{"formula": "Cu1 Sn1 Zr1", "sg": "P6₃/mmc, #194", "case": "(11-24) slab", "xc": "DFT-r2SCAN", "work function Φ [eV]": 4.14}
{"formula": "Mo1 O6 Tl2", "sg": "P2/c, #13", "xc": "DFT-HSE06", "computed band-gap energy [eV]": 2.61}
{"formula": "As3 Cs5 O10", "sg": "P4₁2₁2, #92", "xc": "r2SCAN+rVV10", "B0 [GPa]": 31}
{"formula": "Ge1 Hf3 O8", "sg": "I-42m, #121", "xc": "DFT-r2SCAN", "total (electronic + ionic) dielectric constant": 22.0}